Simulation summary

When Ta at the Ir position in IrAl in Pm-3m is calculated with optB86b-vdW on r2SCAN geometries, the local magnetic moment on Ta is 0 μ_B.